DFT results

Crystal  Case  Functional  Remark  Result
Si(100)-(2×1), with one H on each dimer atom  etch step (*O)(*Si)(*SiH)SiF + HF(g) → (*O)(*SiH)SiF2 + *SiH (HF breaking the Si-Si back bond; O inserted in one of its back bonds), 1.18 nm² cell  r²SCAN+rVV10  not checked against measurements  energy of adsorption before the reaction step (negative if bound) -0.40 eV; reaction energy with the separated reactants as the zero of energy -1.55 eV
a-SiO2 with 4.1 OH/nm²  etch step (*O)2SiF2 + HF(g) → (*O)SiF3 + *OH (HF breaking the Si-O back bond, with a neighbouring group of the surface as the proton's relay), Si site with initial d(Si–F) = 1.58, 1.58 Å and d(Si–O) = 1.59, 1.61 Å, 1.45 nm² supercell  rev-vdW-DF2//r²SCAN+rVV10  not checked against measurements; one patch of a glass that a learned potential made; one site of one small amorphous model; the surface is metastable, as it has a lower form  energy of adsorption before the reaction step (negative if bound) -0.58 eV